DFT results

formula & space group & system & theory & remark & result \\
\hline
TiMo8 & I4/mmm & (100) surface, 9.4 Å film & r2SCAN+SOC & - & density of states N(E) averaged over approximately EF ± 0.2 eV 0.751 states/eV per atom \\
CaAuAs & P6_3mc, No. 186 & (11-20) surface plane, 4.4 Å thin film & r2SCAN & - & conduction band minimum below the vacuum level 3.45 eV \\
CdZnS2 & Pna21 & (110) surface, 10.3 Å film & PBEsol & - & specific surface energy 0.70 J m⁻² \\
Ta5In & C2/m, No. 12 & Zr atom occupying a Ta lattice site (site 1 of 3), 1/20 substitution & r2SCAN & - & unit-cell edge length a 4.744 Å; b 13.83 Å; unit-cell parameter c 3.415 Å; average bond length at the dopant site (8 nearest neighbors) 2.917 Å; relative change in volume per atom 1.128 % \\
InSn & P-6m2, No. 187 & (11-20) surface plane, 14.6 Å thin film & r2SCAN & doubtful: the cells may differ in a second way, such as a distortion that only some of them made, so their differences needn't come from the stated change & work function 4.14 eV \\
MoRu3Al2 & Cmmm, No. 65 & - & PBEsol+DMFT & - & largest persistent d-electron local moment in the paramagnet 0.154 Bohr magnetons; maximum equal-time d-shell moment 1.747 Bohr magnetons; QP mass enhancement 1.146 \\
Mn2SiGe & P2_1, No. 4 & - & r2SCAN & doubtful & mean atomic volume 12.6 Å³/atom \\
Ta5W4Cu & P4/mmm, No. 123 & - & LDA & - & density of states N(E) averaged over approximately EF ± 0.2 eV 0.810 states/eV per atom \\